Computed values

compound  theory  remark  ETS for permeation (relative to the free atom) [eV]  energy relative to ½ Cl2 (at the transition state for passing through) [eV]
single Cl atom interacting with a free-standing graphene sheet with one C vacancy  rev-vdW-DF2 on r2SCAN+rVV10 geometries  r2SCAN+rVV10 missed the one such barrier measured; partly strain, at r2SCAN+rVV10's lattice constant  0.96  2.37